First-principles data

BEEF-vdW gives Cr at the Al position in cubic Al1 Co2 Ta1 (Fm-3m, no. 225) (sublattice concentration 1/8) (remark: doubtful: it includes the strain energy of another functional's geometry) a substitution energy of 1.7 eV.

DFT (PBEsol) gives a neutral O interstitial in ScHf2Mn9 (C2/m) (36-atom cell) (remark: doubtful: it relaxed to a cell whose proportions differ from the given one's by over 8%) a density of states within about 0.4 eV of the Fermi level of 1.209 states/eV per atom, a spin polarisation near the Fermi level of 3.63 %, a net spin moment of the cell of 3.466 μB and a largest spin moment on one atom of 1.510 μB.